Relaxed structures from a DFT study of the aqueous cleavage of the Si-O bond of Si(OH)2F-OSi(OH)3 (a cluster model of SiO2) by H3PO4; 6 further explicit waters

They can include metastable forms and fragments. Learned potentials proposed many of the starting structures.

The reactants' complex (1 F, 20 H, 16 O, 1 P and 2 Si atoms, singlet), relaxed in B3LYP-D4 in a continuum of water:
40
pbc="F F F"
O 2.159 -0.283 -0.773
Si 2.783 0.201 0.665
O 4.253 0.883 0.492
O 2.862 -1.095 1.637
O 1.851 1.375 1.307
Si 0.343 1.918 1.551
O -0.673 0.703 1.909
O -0.155 2.863 0.335
F 0.419 2.844 2.855
O -0.772 -2.979 0.891
P -0.897 -2.152 -0.44
O -1.815 -3.002 -1.359
O 0.47 -2.185 -1.196
O -1.384 -0.754 -0.176
O 1.624 1.522 -2.6
O -4.297 -2.96 -0.809
O -1.024 1.507 -1.726
O -4.12 -0.42 0.124
O 1.962 3.859 -1.286
O 0.455 -1.676 2.803
H 2.009 0.396 -1.5
H 4.972 0.372 0.089
H 2.039 -1.385 2.103
H -0.997 0.139 1.148
H -0.552 2.397 -0.474
H -0.307 -2.515 1.659
H -2.822 -3.029 -1.117
H 1.127 -1.436 -0.997
H 2.048 1.476 -3.471
H 1.847 2.412 -2.217
H -4.379 -2.041 -0.437
H -4.539 -3.558 -0.085
H -0.168 1.42 -2.2
H -1.181 0.628 -1.311
H -3.141 -0.432 0.018
H -4.435 0.246 -0.506
H 2.78 3.881 -0.766
H 1.255 3.655 -0.636
H 0.011 -0.799 2.778
H 0.39 -1.997 3.717

The products' complex (1 F, 20 H, 16 O, 1 P and 2 Si atoms, singlet), relaxed in B3LYP-D4 in a continuum of water:
40
pbc="F F F"
O -2.688 -0.931 1.708
Si -2.042 -2.314 1.123
O -3.327 -3.322 1.049
O -0.915 -2.969 2.107
O -1.427 -2.083 -0.381
Si -0.84 1.783 -0.27
O -0.983 1.141 1.206
O -2.197 1.65 -1.113
F -0.582 3.369 -0.115
O 1.623 -0.048 -2.87
P 1.543 0.073 -1.304
O 0.467 1.238 -1.068
O 1.03 -1.195 -0.672
O 2.876 0.574 -0.818
O -0.47 -0.932 -4.11
O 1.175 0.732 2.668
O -2.545 -0.658 -2.347
O 2.955 1.991 1.242
O 2.022 4.338 0.673
O 1.514 -1.786 1.878
H -2.143 -0.12 1.584
H -3.172 -4.254 0.84
H 0.004 -2.598 2.088
H -0.186 1.018 1.802
H -2.4 0.801 -1.605
H 0.796 -0.42 -3.334
H 2.292 1.554 1.871
H -0.489 -1.753 -0.501
H -1.265 -0.855 -3.525
H -0.393 -1.878 -4.31
H 1.124 0.861 3.628
H 1.359 -0.237 2.509
H -3.442 -0.928 -2.597
H -2.252 -1.276 -1.626
H 2.597 2.917 1.009
H 2.943 1.409 0.368
H 1.119 4.219 0.329
H 2.514 4.764 -0.048
H 2.334 -2.279 2.033
H 1.472 -1.597 0.901

An intermediate (1 F, 20 H, 16 O, 1 P and 2 Si atoms, singlet), relaxed in B3LYP-D4 in a continuum of water:
40
pbc="F F F"
O 2.485 2.095 1.482
Si 2.099 0.728 0.633
O 2.557 -0.509 1.588
O 2.945 0.769 -0.761
O 0.527 0.615 0.327
Si -1.032 1.073 0.093
O -2.096 0.735 1.364
O -1.53 1.772 -1.349
F -0.779 2.613 0.782
O -1.89 -2.812 -1.489
P -1.001 -1.98 -0.488
O 0.505 -2.164 -0.918
O -1.175 -2.523 0.892
O -1.418 -0.511 -0.691
O 1.556 -0.561 -2.704
O -0.694 0.586 -3.621
O -1.954 -1.823 -3.894
O 0.436 -1.705 2.822
O -0.756 0.436 3.586
O 0.967 2.303 3.783
H 2.45 2.944 1.015
H 1.841 -1.001 2.061
H 2.523 0.315 -1.531
H -2.572 -0.105 1.278
H -1.491 2.74 -1.342
H -1.544 -0.922 -3.847
H 0.87 -1.568 -1.645
H -0.164 -2.073 2.106
H 0.791 -0.084 -3.125
H 2.028 -1.007 -3.423
H -1.041 1.076 -2.829
H -0.682 1.222 -4.352
H -1.933 -2.435 -2.433
H -2.863 -1.676 -4.199
H -0.262 -0.435 3.361
H 0.57 -2.415 3.469
H -0.051 1.191 3.673
H -1.332 0.631 2.774
H 1.566 2.279 2.998
H 1.543 2.189 4.555

An intermediate (1 F, 20 H, 16 O, 1 P and 2 Si atoms, singlet), relaxed in B3LYP-D4 in a continuum of water:
40
pbc="F F F"
O 2.872 0.833 -0.861
Si 2.121 0.766 0.587
O 2.585 2.144 1.335
O 2.61 -0.551 1.434
O 0.521 0.641 0.414
Si -0.998 1.18 0.126
O -2.144 0.879 1.308
O -1.395 1.835 -1.364
F -0.724 2.715 0.793
O -1.932 -2.763 -1.456
P -0.993 -1.904 -0.567
O 0.496 -2.114 -0.967
O -1.155 -2.519 0.845
O -1.42 -0.453 -0.672
O 1.496 -0.598 -2.77
O -0.79 0.505 -3.626
O -2.319 -1.75 -3.758
O 0.449 -1.753 2.66
O -0.678 0.415 3.675
O 1.298 2.424 3.745
H 2.454 0.333 -1.6
H 2.193 2.297 2.227
H 1.898 -1.059 1.89
H -2.632 0.05 1.203
H -1.318 2.8 -1.398
H -1.961 -2.309 -4.466
H 0.887 -1.534 -1.716
H -0.494 -2.22 1.585
H 0.711 -0.146 -3.189
H 1.964 -1.059 -3.483
H -1.054 1.039 -2.831
H -0.796 1.116 -4.378
H -2.101 -2.383 -2.406
H -1.777 -0.919 -3.775
H 0.036 -0.955 3.114
H 0.602 -2.418 3.349
H -0.002 1.128 3.717
H -1.26 0.659 2.922
H 1.868 2.35 4.528
H 0.882 3.298 3.824

An intermediate (1 F, 20 H, 16 O, 1 P and 2 Si atoms, singlet), relaxed in B3LYP-D4 in a continuum of water:
40
pbc="F F F"
O -2.781 -0.703 2
Si -1.865 -1.678 1.079
O -2.91 -2.526 0.143
O -0.905 -2.718 1.862
O -0.926 -0.68 0.132
Si -0.863 1.311 -0.13
O -0.996 1.351 1.535
O -2.172 1.224 -1.093
F -0.744 2.99 -0.247
O 1.634 0.069 -2.857
P 1.725 0.042 -1.285
O 0.639 1.088 -0.785
O 1.299 -1.323 -0.765
O 3.077 0.54 -0.869
O -0.457 -1.177 -3.799
O 1.431 0.544 2.742
O -2.795 -1.125 -2.303
O 2.994 1.919 1.282
O 1.66 4.059 0.672
O 1.684 -2.029 1.821
H -2.358 0.162 2.18
H -2.736 -3.469 -0.01
H 0.07 -2.528 1.938
H -1.091 2.244 1.903
H -2.433 0.36 -1.495
H 0.816 -0.409 -3.224
H 2.369 1.365 1.904
H -0.046 -1.092 -0.25
H -1.266 -1.191 -3.235
H -0.237 -2.109 -3.949
H 0.534 0.766 2.414
H 1.567 -0.401 2.488
H -3.604 -1.135 -2.838
H -2.949 -1.759 -1.57
H 2.491 2.773 1.039
H 3.081 1.374 0.413
H 0.811 3.776 0.274
H 2.101 4.586 -0.013
H 2.397 -2.646 2.047
H 1.755 -1.847 0.851

The products' complex (1 F, 20 H, 16 O, 1 P and 2 Si atoms, singlet), relaxed in B3LYP-D4 in a continuum of water:
40
pbc="F F F"
O -2.704 -0.945 1.72
Si -2.055 -2.328 1.142
O -3.34 -3.336 1.061
O -0.932 -2.981 2.129
O -1.434 -2.101 -0.361
Si -0.855 1.804 -0.213
O -1.001 1.134 1.246
O -2.186 1.657 -1.092
F -0.611 3.387 -0.045
O 1.59 0.008 -2.852
P 1.493 0.102 -1.303
O 0.483 1.284 -0.997
O 1.032 -1.164 -0.651
O 2.882 0.598 -0.857
O -0.438 -0.891 -4.1
O 1.113 0.706 2.709
O -2.505 -0.646 -2.336
O 3.015 1.958 1.192
O 2.056 4.43 0.57
O 1.509 -1.823 1.908
H -2.158 -0.133 1.604
H -3.185 -4.268 0.85
H -0.009 -2.62 2.108
H -0.203 0.997 1.849
H -2.376 0.805 -1.586
H 0.77 -0.385 -3.345
H 2.357 1.572 1.822
H -0.501 -1.767 -0.472
H -1.233 -0.828 -3.51
H -0.346 -1.835 -4.307
H 1.032 0.828 3.668
H 1.315 -0.255 2.557
H -3.4 -0.904 -2.606
H -2.234 -1.275 -1.616
H 2.681 2.868 0.975
H 2.941 1.194 0.048
H 1.134 4.288 0.295
H 2.492 4.801 -0.213
H 2.327 -2.317 2.067
H 1.484 -1.618 0.938
